DFT-r2SCAN predicts that the (11-20) rhombohedral HgGa4Sb4Te surface (R3m, rhombohedral) has a surface formation energy of 0.5 J/m².

DFT-r2SCAN predicts that the (10-11) rhombohedral Fe3AlC surface (R-3m, rhombohedral) has a surface formation energy of 2.0 J/m².

DFT-r2SCAN predicts that the (201) tetragonal Mo2MnB2 surface (P4/mbm, tetragonal) has a surface formation energy of 3.0 J/m².

r2SCAN+rVV10 predicts that the (110) tetragonal AgCuHgSiS4 surface (I-4, tetragonal) has a surface formation energy of 0.6 J/m².

DFT-r2SCAN gives the (021) monoclinic RuRh16Pt7 surface (Cm, monoclinic) a surface formation energy of 2.5 J/m².

RPBE gives the (111) orthorhombic Cu5Au3 surface (Cmmm, orthorhombic) a surface formation energy of 0.9 J/m².

DFT-r2SCAN predicts that the (11-21) surface of Nd5Ge3C (P63/mcm) has a surface formation energy of 1.0 J/m².

r2SCAN+rVV10 predicts that the (132) surface of Sr2La2O5 (Cmcm) has a surface formation energy of 1.0 J/m².